With r2SCAN, we obtain for tetragonal SrGa2Te4 (space group I422) (remark: doubtful) an orientationally averaged electronic relative permittivity ε_r,∞ of 8.045 and a n_∞ (orientational average) of 2.836. Calculations on tetragonal CsMg4Sb3 (space group P4/mmm) with PBEsol (remark: doubtful) yield an orientationally averaged electronic relative permittivity ε_r,∞ of 9.040 and a n_∞ (orientational average) of 3.007. With PBEsol, we obtain for K6O2S (space group P-31m) (remark: doubtful) an orientationally averaged electronic relative permittivity ε_r,∞ of 3.377 and a n_∞ (orientational average) of 1.838. Calculations on KGaS3 (space group Cmc21) with r2SCAN (remark: doubtful) yield an orientationally averaged electronic relative permittivity ε_r,∞ of 6.043 and a n_∞ (orientational average) of 2.458.